{"compound": "TlBiCr2O6", "space_group": "Pmm2", "system": "on the lattice of TlBiMo2O6", "method": "TPSS", "net magnetic moment μ [μB/atom]": 0.40}
{"compound": "SnCSi2O8", "space_group": "C2, #5", "system": "at a pressure of 4 GPa", "method": "DFT-PBE", "electron effective mass [m₀]": 0.61}